Calculated properties

crystal; symmetry; case; functional; calculated band gap once filled with Li [eV]
tetragonal NbO₂; I4₁/a; element: Li; r2SCAN; 0.00